First-principles data

When Sc3Mg13 (space group Amm2, no. 38) is calculated with DFT-r2SCAN, the Sc-3d N(E_F) per eV per Sc atom is 1.88.
When Cs6Br3ClF2 (space group C2/m) is calculated with r²SCAN+rVV10, the m*_DOS (electrons) is 0.39 m₀, the effective density of states in the conduction band at 300 K is 6.2e+18 cm^-3, the energy separation to the next conduction band is 1.14 eV, the effective hole mass is 8.7 m₀, the effective hole mass for density of states calculations is 8.6 m₀ and the effective density of states in the valence band at 300 K is 6.3e+20 cm^-3.
We ran r²SCAN+U on Li2MnP2O7 (space group P21/c) and found that its mean Li Bader volume is 3.2 Å3, its mean Mn Bader volume is 10.2 Å3, its mean P Bader volume is 2.8 Å3 and its mean O Bader volume is 15.7 Å3.
When ScB4 (space group P4/mbm) is calculated with DFT-r2SCAN, the ρλ along the worst axis is 38.0 ×10⁻¹⁶ Ω m².
We ran DFT-r2SCAN on Ca4Ga3 (space group R-3m, no. 166) and found that its mean Ca Bader volume is 16.8 Å3 and its mean Ga Bader volume is 42.3 Å3.
We ran DFT-r2SCAN on CrRh2Te4 (space group C2/m) and found that its volume dependence of the magnetic moment, ∂ln m/∂ln V is 0.53 and its bulk modulus under hydrostatic loading is 60.1 GPa.
When MgFeAl9 (space group P63/mmc, no. 194) is calculated with DFT-r2SCAN, the Fe-3d N(E_F) per eV per Fe atom is 0.78 and the Al-3p N(E_F) per eV per Al atom is 0.30.
When Na2FeIrO6 (space group Cm, no. 8) is calculated with r²SCAN+U, the magnetic moment is 0.0 μB per atom.